Calculated properties

* trigonal SnPtSSe3 (#156), neutral antisite Sn on the S sublattice (SnS), 24-atom cell, from the pure elements: SevenNet-l3i5 (machine-learned potential) (remark: doubtful: it includes the strain energy of another functional's geometry) formation energy 1.30 eV
* trigonal potassium hexafluorogermanate (#164): GGA-PBEsol mean electronic relative permittivity 2.103, long-wavelength refractive index (mean over directions) 1.450, birefringence (extraordinary less ordinary index) -0.014; vs experiment: refractive index = 1.381 (at 589 nm, least principal value)
* NiWO4 (P2/c), (001) surface, 7.4 Å film: GGA-PBEsol electron affinity 5.98 eV
* monoclinic MgCdZn2S4(010) surface (#8), 9.8 Å film: r²SCAN mean distance to the nearest neighbour 2.340 Å, distance between the film's outermost nuclei 8.441 Å, shortest distance between two atoms 2.242 Å
* monoclinic TaNbO5 (#11): GGA-PBE theoretical widest gap near the Fermi level 1.941 eV, theoretical gap between filled and empty levels 1.941 eV
* monoclinic Sb3GaSeS3Te2 (#8), 2D slab, 2 layers: PET-OMat-S+D3(BJ) (machine-learned potential) cleavage energy 0.39 J/m²
* triclinic Ba3B6SnGeO16 (#1): MACE-MPA-0 (machine-learned potential) formation energy -2.60 eV per atom
* monoclinic NiCuAl (#8): GGA-PBE lattice constant a 10.72 Å, lattice constant b 2.731 Å, lattice constant c 5.203 Å, density 6.684 g/cm³, mean distance to the nearest neighbour 2.483 Å, β of the conventional cell 103.3 °
* lonsdaleite germanium(10-11) surface, 7.8 Å film, hydrogen-capped: GGA-PBE surface energy relative to the bulk and H2 molecules 0.380 J/m²
* monoclinic ordered Zr0.5Ti0.5Te2 (#10), 2D slab, 1 layer: PBE+D3(BJ) cleavage energy 0.61 J/m²
* hexagonal InAl3C3 (#187), Pb incorporated on the In sublattice (PbIn), 1 in 4: LDA density of states within about 0.4 eV of the Fermi level 0.273 states/eV per atom
* triclinic Mg16In2Al3Sn3 (#1), far pair: GGA-PBE shortest distance between the two In atoms 5.106 Å